DFT results

monoclinic La₄O₂STe₃ (Cm); HSE (remark: doubtful: it includes the strain energy of another functional's geometry); mixing energy relative to La₂OS₂ and La₂OTe₂ in the Ibam structure: 39.89 meV per atom